an unsupported 6-cation-layer (100) slab cleaved from ferroelectric o-HfO$_{2}$ (Pca21) (Sm-doped in the second cation plane, 2 Hf replaced and 1 O removed per 1×2 cell of 51 Å², no adsorbates, polar axis c) was studied in r2SCAN+rVV10 (remark: not checked against measurements), where its samarium dissolution energy (bixbyite Sm$_{2}$O$_{3}$ in, monoclinic HfO$_{2}$ out) equals 0.600 eV per Sm and its E$_{vac}$ offset change vs. undoped film (dopant-side face − far face) equals -0.66 eV.
a vacuum-separated ZrO$_{2}$ (001) slab containing 6 cation layers and constructed from the monoclinic structure (space group P21/c) (2×1 cell, bare, 2 Sm and 1 V_O per 54 Å² cell with Sm substituted for Zr, dopants in the outermost cation layer) was studied in PBEsol on r2SCAN+rVV10 geometries (remark: not checked against measurements), where its samarium dissolution energy (bixbyite Sm$_{2}$O$_{3}$ in, monoclinic ZrO$_{2}$ out) equals -0.201 eV per Sm and its E$_{vac}$ offset change vs. undoped film (dopant-side face − far face) equals -1.29 eV.